crystal, symmetry, case, method, remark, result
In₄GaAs₄N, "I4/m, No. 87", -, DFT (LDA), -, mean density of states in a window of roughly ±0.4 eV centred on EF 0.409 states/eV per atom
Sc2IrCrO8, Cmmm, "neutral O vacancy (next to 1 Ir and 2 Sc), 24-atom cell", PBEsol+U, doubtful, mean density of states in a window of roughly ±0.4 eV centred on EF 0.473 states/eV per atom; spin polarisation in the vicinity of the Fermi level -2.68 %; total spin magnetic moment of the cell 3.632 μ_B; maximum site-projected spin moment 2.394 μ_B
Ti₅TaIr₂, "P4̄m2, No. 115", "point defect Ir_Ti⁰ (site 1 of 2), 32-atom cell", DFT (r2SCAN), -, mean density of states in a window of roughly ±0.4 eV centred on EF 0.993 states/eV per atom
CoCu₇, "P2/m, No. 10", "point defect Fe_Cu (site 4 of 5), 1 in 28", DFT (PBEsol), -, mean density of states in a window of roughly ±0.4 eV centred on EF 0.544 states/eV per atom; spin polarisation in the vicinity of the Fermi level -39.89 %; total spin magnetic moment of the cell 8.222 μ_B; maximum site-projected spin moment 2.642 μ_B
NbWTi₂O₈, "Cmm2, No. 35", "point defect V_Ti⁰ (site 2 of 2), 24-atom cell", r2SCAN+rVV10, -, mean density of states in a window of roughly ±0.4 eV centred on EF 0.368 states/eV per atom
YAu₂Al₄Si, "P4/nmm, No. 129", "point defect Au_Si⁰, 32-atom cell", hybrid DFT (HSE06), -, mean density of states in a window of roughly ±0.4 eV centred on EF 0.216 states/eV per atom
IrCu₂Al₉, "P4/mmm, No. 123", "point defect Sn_Al (site 4 of 4), 1 in 36", HISS, -, mean density of states in a window of roughly ±0.4 eV centred on EF 0.260 states/eV per atom
Ta₇NbC₈, "R3̄m, No. 166", -, hybrid DFT (HSE06), -, mean density of states in a window of roughly ±0.4 eV centred on EF 0.270 states/eV per atom
CaInGe, P63/mmc, "Ta substituting for Ca (next to 6 Ge), 6.25% Ta", N12, -, mean density of states in a window of roughly ±0.4 eV centred on EF 0.337 states/eV per atom
Mg₂YPd₃, "P4/mmm, No. 123", -, MS0, -, mean density of states in a window of roughly ±0.4 eV centred on EF 0.421 states/eV per atom
B1 scandium monosulfide, -, "point defect As_Sc, 1 in 16", DFT (r2SCAN), -, mean density of states in a window of roughly ±0.4 eV centred on EF 0.635 states/eV per atom
Zr₄NbNi₅Sn₅, "R3m, No. 160", "point defect Cd_Sn (site 5 of 5), 1 in 15", BEEF-vdW, -, mean density of states in a window of roughly ±0.4 eV centred on EF 0.292 states/eV per atom